First-principles data

| crystal | space group | case | method | remark | substitution energy [eV] |
|---|---|---|---|---|---|
| SnGe3S2Te2 | Pm | Pb substituting for Ge (next to 1 S), 1 in 12 | PBEsol | - | -0.46 |
| MgScZnIn | F-43m | Au substituting for Mg, 1 in 8 | PBEsol | - | -0.23 |
| In4MnCaSe8 | R3m | Ga atom occupying an In lattice site (6-fold site), 1 in 8 | HSE06 | doubtful: it includes the strain energy of another functional's geometry | 0.40 |
| rutile vanadium dioxide | P4_2/mnm | Ti atom occupying a vanadium lattice site, 1 in 8 | PBEsol | - | -1.84 |
| Al2MgSe4 | I-42m | Cl atom occupying a Se lattice site, 1 in 20 | HSE06 | doubtful: this method may have relaxed the cell to another structure than the given one | 1.41 |
| Zr2ScP | Cmcm | Se atom occupying a P lattice site, 1 in 6 | PBEsol | - | 0.34 |
| CsCl-type RuSi | Pm-3m | Hf substituting for Ru, 1 in 16 | LAK | doubtful: it includes the strain energy of another functional's geometry | 2.91 |
| AgCuSb | P4/nmm | Pb substituting for Sb, 1 in 8 | r2SCAN+SOC | doubtful: it includes the strain energy of another functional's geometry | 0.28 |
| alpha-RbN3 | I4/mcm | K substituting for Rb, 1 in 8 | r²SCAN | - | 0.01 |
| Ga3In3P2Sb4 | Cm | Sn atom occupying an In lattice site (site 1 of 3), 1 in 9 | PET-OMAD-S (machine-learned potential) | - | 0.06 |
| GaCa3N | Pm-3m | O atom occupying a N lattice site, 1 in 7 | PBEsol | - | -4.00 |
| ordered Ga0.5Al0.5Bi | R3m | Sb atom occupying a Bi lattice site (next to 3 Al and 1 Ga), 1 in 14 | r²SCAN | - | -0.48 |
| In2Bi2Sb2Te9 | - | Mg atom occupying a Bi lattice site in a sheet, 1 in 4 | SevenNet-l3i5 (machine-learned potential) | - | -0.87 |
| stannite-type SnHgCu2Se4 | - | Mo atom occupying a Cu lattice site, 1 in 8 | HSE06 | doubtful: it includes the strain energy of another functional's geometry | 2.81 |
| Cu2BaO2 | I4_1/amd | Hg atom occupying a Cu lattice site, 1 in 12 | PBEsol | - | 1.15 |
| CoTa4P | P4/mcc | Te atom occupying a P lattice site, 1 in 4 | r²SCAN | - | 3.74 |